RhGa3 (Pm-3m) / DFT (PBEsol) / DOS within ~0.2 eV of EF 0.554 states/eV per atom
LuCdGe (P63/mmc), on the lattice of LuAuGe / DFT (PBE) / DOS within ~0.2 eV of EF 0.400 states/eV per atom
Heusler ScPd2In (Fm-3m) / LDA (VWN) / DOS within ~0.2 eV of EF 0.494 states/eV per atom / Fermi velocity averaged over the Fermi surface 6.426 10⁵ m/s
WNb2 (P-3m1), with the lattice vectors of WMo2 / DFT (LDA) / DOS within ~0.2 eV of EF 0.703 states/eV per atom / Fermi velocity averaged over the Fermi surface 6.222 10⁵ m/s